Ru(CH3C(CH2)CH3)Cl(CO)3* on Al–Ru-terminated RuAl(110); rev-vdW-DF2 (remark: a ligand is bound by another atom than usual); d(Ru_ads–Al_surf), shortest 2.63 Å; shortest adsorbate-surface Ru-Ru bond length 2.75 Å; d(C_ads–Ru_surf), shortest 1.97 Å; d(C_ads–Al_surf), shortest 2.30 Å; d(O_ads–Ru_surf), shortest 2.22 Å; d(Cl_ads–Ru_surf), shortest 2.48 Å